First-principles data

Compound & Space group & Theory & Remark & Energy of mixing from SrAg5 and SrCu5 in the F-43m structure [meV/atom] \\
\hline
SrCu$_{2}$Ag$_{3}$ & R3m, no. 160 & DFT-PBEsol & doubtful: the cell and its end members may not have kept one structure & 86.90 \\